First-principles data

crystal, space group, functional, density of states within about 0.4 eV of the Fermi level [states/eV per atom]
TiNb4WC4, P-1, OFR2, 0.416